Computed values

Compound & Space group & Case & Method & Remark & Result \\
\hline
monoclinic ZrO$_{2}$ & - & Ca$_{Zr}$–La$_{Zr}$ & DFT (r2SCAN) & the host may rearrange around Ca_Zr–La_Zr(-1); the host may rearrange around Ca_Zr(0) & binding energy of the complex for Ca$_{Zr}$ (q = 0) + La$_{Zr}$ (q = -1) -> (Ca$_{Zr}$-La$_{Zr}$) (q = -1) (energy cost of separating the pair) 0.77 eV \\
rhombohedral LaAlO$_{3}$ & R-3c & Zr$_{La}$, at the allowed chemical potentials that minimize its formation energy & r²SCAN with HSE06 band edges & - & defect formation energy at the valence band maximum (q = +1) -2.04 eV; defect formation energy at the valence band maximum (q = 0) 2.40 eV; defect formation energy at the valence band maximum (q = -1) 7.70 eV \\